We ran DFT-r2SCAN on Ba2NiPtRu2Ge4 (P-4m2, No. 115) (2 + 2 superlattice) and found that its near-Fermi-level density of states (DOS, window half-width ≈ 0.4 eV) is 0.357 states/eV per atom. When ordered ZnGa0.5Al0.5 (C2/m, No. 12) is calculated with r²SCAN-L (remark: doubtful: it includes the strain energy of another functional's geometry), the E_form is 0.08 eV per atom. We ran HSE12s on CuScS2 (I-42d, No. 122) and found that its median optical excitation energy is 5.875 eV. When BaSbO3 (C2/m, No. 12) is calculated with DFT-r2SCAN (remark: doubtful), the hole conductivity effective mass (directional harmonic mean) is 0.603 m_e.